Q: What does MEAM (force field) give for MnFe2Co4Ni5 (Pmmm) (uniaxially strained by +1.2% along [001])?
A: The energy relative to the unstrained cell is 0.842 meV/atom and the uniaxial stress, positive in tension is 2.020 GPa.

Q: What does revPBE give for HfWC (P3m1)?
A: The formation energy is -0.43 eV per atom.

Q: What does PBEsol give for In3P2As (Imm2)?
A: The lowest optical phonon at the zone centre (negative if imaginary) is 55.12 cm⁻¹.

Task: estimate the PBE+D3(BJ) result for Cd2SnZnO4 (Pmm2).
Answer: lattice constant a 3.560 Å, lattice constant b 7.441 Å, lattice constant c 4.714 Å, density 6.288 g/cm³, mean distance to the nearest neighbour 2.068 Å and shortest distance from Cd to its first shell of neighbours 2.158 Å

Task: estimate the AM05 result for InGa4As5 (Imm2) (+1% (001) biaxial strain).
Answer: energy relative to the unstrained cell 1.542 meV/atom and mean in-plane stress, positive in tension 0.985 GPa

Q: What does LDA give for Ag3Co3Sn2 (R3m) (without spin polarization) (remark: doubtful: it includes the strain energy of another functional's geometry)?
A: The energy relative to the ferromagnetic start is -12.32 meV per Co atom.

Task: estimate the PBEsol result for In2GaAl2Sb5 (Imm2).
Answer: lattice constant a 4.453 Å, lattice constant b 22.22 Å, lattice constant c 6.298 Å, density 5.128 g/cm³ and mean distance to the nearest neighbour 2.691 Å

Q: What does PBEsol give for GePbCSn (Pmm2) (pressurized to 4.5 GPa)?
A: The lattice constant a is 4.071 Å, the lattice constant b is 3.677 Å, the lattice constant c is 5.821 Å, the density is 7.825 g/cm³, the mean distance to the nearest neighbour is 2.322 Å and the mean distance from the Pb site to its 2 nearest neighbours is 2.343 Å.

Task: estimate the rev-vdW-DF2 result for Ru3Mo (Pmmm).
Answer: density of states within about 0.2 eV of the Fermi level 0.997 states/eV per atom

Task: estimate the PBE result for Fe2ScIn3S8 (R-3m).
Answer: net magnetic moment 0.57 μB per atom

Q: What does SCAN give for Ca2SbI (P3m1)?
A: The calculated band gap is 1.92 eV.

Q: What does PBE give for In2PN (P3m1) (at 1 GPa)?
A: The lattice constant a is 3.855 Å, the lattice constant c is 6.416 Å, the density is 5.523 g/cm³, the mean distance to the nearest neighbour is 2.284 Å, the shortest distance from P to its first shell of neighbours is 2.474 Å and the longest distance from P to its first shell of neighbours is 2.568 Å.